{"compound": "reaction Ru(cymene)(tmm)* → Ru(CH2C(CH)CH2)(cymene)* + H* on Ru(0001) precovered with 3.8 NH per nm²", "system": "1.59 nm² cell, cymene: p-cymene, tmm: trimethylenemethane", "method": "harmonic transition-state theory on r2SCAN+rVV10//rev-vdW-DF2", "remark": "the same calculation in rev-vdW-DF2 missed its lab check on clean surfaces' barriers; any barrier to entering the layer is left out; may be too fast, as any rise to the separated fragments isn't counted", "common logarithm of the reaction probability per surface collision from the gas phase at 300 °C, layer blocking not included": 0.0}
{"compound": "dissociation of adsorbed RhCl(PF3)2 into adsorbed Rh(PF3)2 and Cl on B-precovered Rh(111) (23.5 B atoms per nm²)", "system": "supercell area of 1.57 nm²", "method": "harmonic transition-state theory on RPBE//rev-vdW-DF2", "remark": "the layer has a lower arrangement that the search missed; the surface itself rearranges; the search may have missed a lower arrangement of the layer; no saddle, and the path may rise further; may be too fast, as any rise to the separated fragments isn't counted", "log10 of the probability of reaction per surface impingement from the gas at 300 °C": 0.0}